Simulation summary

Calculations on the homogeneous gas-phase CuI + SiCl3 reaction producing a free copper atom plus SiCl3I with transition-state theory with Eckart tunneling on PBE0-D3(BJ)//ωB97X-D3(BJ) (remark: not checked against measurements; overstated, as the saddle lies below the reactants) yield a log10 k at 100 °C (high-pressure limit, k in cm³ molecule⁻¹ s⁻¹) of -9.7, a log10 k at 200 °C (high-pressure limit, k in cm³ molecule⁻¹ s⁻¹) of -10.2, a log10 k at 300 °C (high-pressure limit, k in cm³ molecule⁻¹ s⁻¹) of -10.9 and a log10 k at 400 °C (high-pressure limit, k in cm³ molecule⁻¹ s⁻¹) of -11.3.
Calculations on polar Pca2₁ ZrO2 containing La on 6.25% of cation sites together with compensating O-site vacancies on 1.56% of O sites (film orientation (001), biaxial strain +1%, one Zr30La2O63 SQS, switching path: uniform, via tetragonal) with GGA-PBEsol (remark: not checked against measurements; the tetragonal structure is distorted) yield an energy barrier to polarisation reversal, ΔE_b of 39.6 meV per formula unit, a total energy change on polarization reversal with the dopant configuration frozen of 32.7 meV per formula unit and a ferroelectric polarization P_s along c, half of the total reversal 2P_s of 43.1 μC/cm².
With r²SCAN, we obtain for B on Ge's site next to P on Ge's site in diamond-cubic Ge [Fd-3m] (at the measured lattice, charge 0, C3v symmetry, atom: the defect's B, with 1 P and 3 Ge as neighbours) a highest local vibrational mode (LVM) frequency with only this atom allowed to move of 504 cm^-1, an Einstein wavenumber along the intermediate principal axis (all other atoms fixed) of 503 cm^-1 and a lowest principal Einstein frequency of the atom with the rest of the lattice held fixed of 475 cm^-1.
With RPBE//rev-vdW-DF2, we obtain for the decomposition of adsorbed Rh(Me-amd)(CO)2 into Rh(CH3NC(CH3)NCH2)(CO)2* plus H* on rhodium ((111) facet) preloaded with 6.4 CH3 per square nanometre (1.57 nm² cell, Me-amd: N,N'-dimethylacetamidinate) (remark: any barrier to entering the layer is left out) a TS energy vs. gas-phase reactant of 1.43 eV.
Calculations on ZrCl4 on fluorinated anatase TiO2(001) with on-top F at 4.7 nm⁻² (molecular adsorption, coverage 0.78 nm⁻²) with RPBE-D3//r2SCAN+rVV10 (remark: not checked against measurements; the real surface's reconstruction is left out) yield an adsorption energy, negative when adsorption is favourable of -0.50 eV.
Calculations on an Si atom occupying an W site in amorphous WSi2 (sample mean, one value per site) with RPBE on r2SCAN geometries (remark: not checked against measurements; a learned potential made the glass; some hops differ from the host atom's; only 2 sites gave a value; sites were chosen for an easy hop of the host's atom) yield a binding energy to a neighboring W vacancy (positive = attractive) of 0.15 eV and an E_a(vacancy hop) − E_a(W self-hop), from barrier difference minus vacancy binding of -1.06 eV.
With HSE06-D3(BJ)//r2SCAN+rVV10, we obtain for the etch step (*N)(*O)2SiF + H2O(g) → (*N)(*O)SiF(OH) + *OH (H2O breaking the Si-O back bond) on NH2/OH/NH-terminated a-Si2N2O (1.7, 3.4 and 3.4 groups/nm², respectively) (Si centre, starting bond lengths Si–F 1.59 Å, Si–O 1.62 Å, Si–O 1.62 Å, Si–N 1.70 Å, 1.62 Å bond cleaved, surface area per cell 1.18 nm²) (remark: not checked against measurements; its edge-sharing tetrahedra may be unusually reactive; one patch of a glass that a learned potential made; one site of one small amorphous model; the surface is metastable, as it has a lower form) a relative energy of the product (separated reactants = 0) of -0.12 eV.
Calculations on a vacant O site near the interface of orthorhombic-phase HfO2(100) on amorphous SiO2 (site in the amorphous SiO2 film, 4.6 Å off interface 2, CN = 2 (Si)) with HISS (remark: one site in one model; a metastable level in HSE06; the same calculation in HSE06 missed its lab check) yield an ε(+1/0) − E_VBM (orthorhombic HfO2) of 1.43 eV.
With r2SCAN-D4//ωB97X-D3(BJ), we obtain for the reactant complex of the gas-phase protolysis Pt(CH3O)(CH3)2Cp + CH3OH → Pt(CH3O)2(CH3)Cp + CH4 (calculated as a singlet) (remark: not checked against measurements) an enthalpy at 298 K with respect to the infinitely separated reactants of -43.7 kJ/mol.
With r2SCAN with HSE06 band edges, we obtain for Ga-site Y in luzonite Ga3AlAs4 (alloy with ordered site occupancies) a stable dopant charge state q (the only one) of 0.00 e.
With HSE, we obtain for Ga_As near the Al2O3/In0.5Ga0.5As(110) interface (5.1 Å into the In0.5Ga0.5As from interface 1, the upper (110) face of In0.5Ga0.5As against Al2O3, site bonded to 2 Ga + 2 In) (remark: one site in one model; one charge is only metastable; this method missed its lab check; includes rebonding) a vertical charge transition level above the In0.5Ga0.5As VBM (charge +2 → +1) of 0.06 eV, an E_relax after vertical transition (+2 → +1) of 0.33 eV and a mass-weighted structural difference between the equilibrium geometries in charge states +2 and +1 of 4.5 amu^½ Å.
With r2SCAN-D4/SMD//B3LYP-D4, we obtain for the NH3-assisted oxidation by H2O2 in water of the Si-Ge bond in a SiH(GeH3)(OH)-GeH3 cluster representing SiGe (+3 explicit H2O, [preassociated etchant] = 1 M, stepwise oxidation) (remark: this method missed its lab check; ωB97M-V's barriers for Ge and SiGe are far above those from measured etch rates) a ΔG‡ at 25 °C (maximum rise in G from the reactants or any prior minimum) of 30.6 kJ/mol and a per-bond log10 TST rate (rate in s⁻¹) for 1 M preassociated etchant at T = 25 °C of 7.4.
Calculations on tantalum trialuminide [I4/mmm] (D0₂₂, equal triaxial tensile loading) with RPBE (remark: not checked against measurements) yield an ideal hydrostatic tensile strength (first maximum of the true stress) of 21.4 GPa and an average linear strain (engineering) at peak stress of 16 %.
With HSE, we obtain for interstitial H in amorphous In-Ga-Mg oxide (In:Ga:Mg = 1:1:1) (mean over 4 sites with 1 In + 1 Mg around the site) (remark: a learned potential made the glass; probably too shallow; leaves out levels buried in the valence band) an E_KS − E_CBM for the occupied H level, q = -1 of -2.53 eV.
Calculations on an O atom (bonded to 3 Ga; 2.95 Å from the defect) at an O vacancy holding one H (charge +1; as H on metal; the missing O was bonded to 3 Ga; nearest metals Ga at 1.7 Å, Ga at 1.8 Å, Ga at 2.6 Å, Ga at 3.3 Å and Ga at 3.4 Å) in a-GaZnO (Ga:Zn = 5:1) with HSE06 on r2SCAN geometries (remark: such values missed their lab check; a learned potential made the glass; includes a lasting rearrangement of the glass) yield a ¹⁷O quadrupolar coupling constant C_Q of 6.21 MHz.
With HSE, we obtain for a defect pair of In-site Be and P-site N in indium(III) phosphide (lowest-energy configuration for each charge state) a hydrostatic strain-induced shift in formation energy for charge state q = +2 at ΔV/V = -1.5%, with E_F at the valence band maximum of 100 meV, a hydrostatic strain-induced shift in formation energy for charge state q = +2 at ΔV/V = +1.5%, with E_F at the valence band maximum of -112 meV, a change in defect formation energy at +2% biaxial strain in the (001) plane, most favorable orientation, charge state +2, Fermi level at the VBM of 23 meV, a formation energy at -1% strain under [110] uniaxial stress relative to the unstrained crystal, charge state +2, energetically most favourable orientation, Fermi level at the valence band maximum of 76 meV and a formation energy at +1% strain under [110] uniaxial stress relative to the unstrained crystal, charge state +2, energetically most favourable orientation, Fermi level at the valence band maximum of -3 meV.
Calculations on an O atom (bonded to 2 In and 1 Ga; 3.24 Å from the defect) at an O vacancy (charge +2; the missing O was bonded to 2 In and 1 Ga; nearest metals In at 2.0 Å, In at 2.1 Å, Ga at 2.4 Å, In at 2.9 Å and Ga at 3.4 Å) in a-InGaO (In:Ga = 2:1) with LAK on r2SCAN geometries (remark: such values missed their lab check; a learned potential made the glass; includes a lasting rearrangement of the glass) yield a ¹⁷O quadrupolar coupling constant C_Q of 4.83 MHz.
Calculations on the gas-phase silylation MoOCl3 + SiH2Cl2 → MoO(SiHCl2)Cl2 + HCl with ωB97M-V//ωB97X-D3(BJ) (remark: not checked against measurements) yield an enthalpy change from reactants to products at 298 K of 55.0 kJ/mol, a molar Gibbs energy change on reaction at 100 °C and a pressure of 1 bar of 63.9 kJ/mol, a molar Gibbs energy change on reaction at 200 °C and a pressure of 1 bar of 66.9 kJ/mol, a molar Gibbs energy change on reaction at 300 °C and a pressure of 1 bar of 69.9 kJ/mol and a molar Gibbs energy change on reaction at 400 °C and a pressure of 1 bar of 72.9 kJ/mol.
With transition-state theory with Eckart tunneling on PW6B95-D3(BJ)//ωB97X-D3(BJ), we obtain for the gas-phase oxidative addition IrH(PF3)3 + Si2H6 → IrH(SiH3)2(PF3)3 (remark: the same calculation in ωB97M-V missed its lab check on rates; overstated, as the saddle lies below the reactants; may be far slower at low pressure) a log10 k at 100 °C (high-pressure limit, k in cm³ molecule⁻¹ s⁻¹) of -14.0, a log10 k at 200 °C (high-pressure limit, k in cm³ molecule⁻¹ s⁻¹) of -14.3, a log10 k at 300 °C (high-pressure limit, k in cm³ molecule⁻¹ s⁻¹) of -14.5 and a log10 k at 400 °C (high-pressure limit, k in cm³ molecule⁻¹ s⁻¹) of -14.6.
With G0W0@ωB97X-D3(BJ)//ωB97X-D3(BJ), we obtain for gaseous RhFCl (name: chlorofluororhodium) (remark: not checked against measurements) an E_B of occupied level 7 (numbered from the HOMO, degenerate levels grouped) of 13.4 eV, an E_B of occupied level 8 (numbered from the HOMO, degenerate levels grouped) of 13.6 eV, an E_B of occupied level 9 (numbered from the HOMO, degenerate levels grouped) of 14.2 eV, an E_B of occupied level 10 (numbered from the HOMO, degenerate levels grouped) of 15.7 eV, an E_B of occupied level 11 (numbered from the HOMO, degenerate levels grouped) of 16.8 eV and an E_B of occupied level 12 (numbered from the HOMO, degenerate levels grouped) of 25.1 eV.
With HSE, we obtain for a defect pair of Al-site Ge and Al-site Si in aluminium nitride (charge +1, spin 1/2, about Cs symmetry, nucleus: Al with 4 N at 1.88 to 1.90 Å, 6.21 Å from the atom with the most spin, mean of 2 alike) (remark: this charge is never the stable one; rough, as it's sensitive to the k-mesh; the isotropic part lacks core polarization) an isotropic ²⁷Al HFCC of 9.34 MHz and an axial part b of the aluminum-27 hyperfine interaction (A∥ = A_iso + 2b) of 0.18 MHz.
Calculations on the reaction CH2C(CH2)NC* → CH2CCH2* + CN* on Ni-terminated δ-Ni2Si(100) (axes b < a < c) precovered with 7.6 Si per nm² (A = 1.05 nm²) with harmonic transition-state theory on rev-vdW-DF2 (remark: this method missed its lab check on clean surfaces' barriers; the barrier may be too high, as the path starts above the reactants' lowest state) yield a log10(k_f/s⁻¹) at 200 °C of 0.1, a log10(k_f/s⁻¹) at 300 °C of 2.5, a log10(k_f/s⁻¹) at 400 °C of 4.2 and a log10 of the reverse rate constant in s⁻¹ at 300 °C, per site at unit coverages of 3.3.
With r²SCAN, we obtain for an extra K atom in amorphous Ta4N (relaxed from the largest voids, mean over sites) (remark: not checked against measurements; a learned potential made the glass) a solution energy referenced to bulk K of 4.57 eV.
Calculations on a shorted capacitor of tetragonal (P4mm) PbZr0.5Ti0.5O3 (001) between TiN(001) electrodes (16 cation planes thick, ending in (Zr,Ti)O2 below and PbO above, ordered alloy, rock-salt TiN strained to fit the film, abrupt single-domain model, at the bottom electrode) with PBEsol on r2SCAN+rVV10 geometries (remark: the same calculation in r2SCAN+rVV10 missed its lab check; the electrode is strained by up to 5.5%; sensitive to spin; a band edge may be pinned at the Fermi level; carriers spilled into the film in r2SCAN+rVV10, so barriers and fields reflect a pinned band edge, not the interface; electrons in the film probably pin an interface's barrier; includes any change in the interface's bonding) yield a change in electron Schottky barrier height on polarization reversal (P away from minus toward the electrode) of 0.53 eV.
Calculations on the etch step (*O)3Si(NH2) + HF(g) + HF(g) → (*O)2SiF(NH2) + *OH + HF(g) (HF breaking the Si-O back bond, with a second HF as the proton's relay) on α-cristobalite SiO2(101) with 4.9 NH2 per nm² (1.63 nm² cell) with transition-state theory on RPBE//r2SCAN+rVV10 (remark: r2SCAN+rVV10 missed its lab check on barriers; a higher saddle may lie on the way; the products lie above the transition state; the surface is metastable, as it has a lower form; this method's largest rise lies between other states) yield a base-10 logarithm of the first-order rate constant in s⁻¹ for reaction of the adsorbed reactant at 25 °C of -16.2, a base-10 logarithm of the first-order rate constant in s⁻¹ for reaction of the adsorbed reactant at 250 °C of -4.0 and a base-10 logarithm of the first-order rate constant in s⁻¹ for reaction of the adsorbed reactant at 600 °C of 2.4.
With r²SCAN, we obtain for an O atom (bonded to 2 In, 1 Ga and 1 Zn; to 2 In and 1 Ga without the defect; 3.72 Å from the defect) at interstitial H (charge +1; as a hydroxyl; nearest metals Zn at 2.3 Å, Zn at 2.4 Å, Zn at 2.5 Å, Ga at 2.6 Å and In at 2.9 Å) in amorphous InGaZnO4 (cooled at 3 K/ps) (remark: not checked against measurements; a learned potential made the glass; includes a lasting rearrangement of the glass; without the cell's charged background, about 0.2 eV higher per unit of positive charge; with the core hole its sign may differ) an O 1s BE shift (initial state only) vs. mean O BE of the defect-free film of 0.16 eV and an initial-state O 1s core-level binding energy shift relative to the same atom in the defect-free structure of 0.67 eV.
Calculations on the reaction AlI3* + CuCl* → AlClI3* + Cu* on Al/Cu-terminated η2-CuAl(001) (axes b < c < a) with harmonic transition-state theory on optB88-vdW//rev-vdW-DF2 (remark: the same calculation in rev-vdW-DF2 missed its lab check on barriers; the barrier may be too low, as DFT didn't follow the whole path) yield a log10 of the site-normalized forward rate constant in s⁻¹ at unit coverages, 200 °C of 9.0, a log10 of the site-normalized forward rate constant in s⁻¹ at unit coverages, 300 °C of 9.7, a log10 of the site-normalized forward rate constant in s⁻¹ at unit coverages, 400 °C of 10.1 and a log10 of the reverse rate constant in s⁻¹ at 300 °C, per site at unit coverages of 11.5.
Calculations on the aqueous equilibrium [Au(C2H5NO2)(OH)(H2O)2]²⁺ + C2H4NO2⁻ ⇌ [Au(C2H4NO2)2]⁺ + 3 H2O (ligand, in any protonation state: glycinate) with PBE0-D3(BJ)/SMD//B3LYP-D4 with no outer waters (remark: the same calculation in ωB97M-V/SMD missed its lab check; the method's mean absolute error on like measurements is 10.0 log units) yield a log10 of the association constant at 25 °C of 37.5.
With DD-PBE0 on HSE06 geometries, we obtain for Hf-site Zr in hafnium dioxide [Pca21] (q = -1, S = 1/2, approximately C1 symmetry) (remark: the electron may be partly the host's own) a spin population summed over all Hf atoms of 0.22 electrons, a spin population summed over all O atoms of 0.32 electrons and a spin population summed over all Zr atoms of 0.46 electrons.
With RPBE, we obtain for a single In adatom on Ni(100) a nearest-neighbour distance to Ni at the preferred adsorption site of 2.72 Å, an adsorption height at the most stable site, measured from the clean surface's topmost atom of 2.06 Å, a q_Bader at the most stable adsorption site of 0.35 e and a Hirshfeld spin moment (absolute value) of the adsorbed atom at its global-minimum adsorption site of 0.08 Bohr magnetons.
Calculations on w-GaN with 4.17% As on the anion sublattice (stress-free Ga48N46As2 supercell, coherent polarization reversal via the layered hexagonal structure) with GGA-PBEsol (remark: not checked against measurements) yield an energy barrier to polarisation reversal, ΔE_b of 491.0 meV per formula unit, a total energy change on polarization reversal with the dopant configuration frozen of 0.0 meV per formula unit and a ferroelectric polarization P_s along c, half of the total reversal 2P_s of 130.3 μC/cm².
Calculations on the As PKA in InGaAs2 (CuAu-type ordered zinc blende, 2 Ga + 2 In nearest neighbours, 144-atom supercell, 0 K, PKA along [-1 0.25 0.08], 41° from the nearest bond, impact parameter 1.6 Å to the Ga atom 1.9 Å ahead along the path, single trajectory at E_PKA = 17.2 eV) with r2SCAN molecular dynamics yield a PE at 60.73 fs, referenced to the perfect lattice of 9.31 eV, a PE at 88.75 fs, referenced to the perfect lattice of 10.24 eV, a PE at 135.74 fs, referenced to the perfect lattice of 11.76 eV, a PE at 203.97 fs, referenced to the perfect lattice of 13.76 eV, a PE at 305.68 fs, referenced to the perfect lattice of 10.37 eV and a PE at 452.74 fs, referenced to the perfect lattice of 10.18 eV.